First-principles data

Rb3KAg2Sb2 in Pm, sodium dopant on a potassium site, substitution level 1/4 by r²SCAN => calculated widest gap near the Fermi level 1.412 eV, calculated gap between filled and empty levels 1.412 eV